Computed values

crystal & system & method & remark & integrated IR absorption intensity per cell, polarised along the surface normal [km/mol] \\
\hline
(2×1)-reconstructed Si(100) surface with each dimer atom capped by a single H & band of the bend of SiH bonded to Ru and three Si (the lower in wavenumber of 2 such; one mode per cell) at the reacting site after the step Si-H* + RuCp2 → Si-Ru(C5H5)* + CpH, slab model with a cell area of 1.2 nm² & DFT-PBEsol & not checked against measurements; the product may have lower forms & 0.3 \\
OH-terminated α-cristobalite SiO$_{2}$(101) with 4.9 single Si-OH groups per nm² & band of the torsion of OH bonded to Si (mixed with the bend of HfH bonded to five C, N and O; the lower in wavenumber of 2 such; one mode per cell) at the reacting site after the step O-Hf(C5H5)(NMe2)2* → O-HfH(C5H5)(NMe2)* + MeN=CH2 (earlier: HfCp(NMe2)3 binds at O-H and loses NMe2 as HNMe2), slab model with a cell area of 1.6 nm² & DFT-PBEsol & not checked against measurements; the product may have lower forms; less sure, as it couples to atoms that were held & 16 \\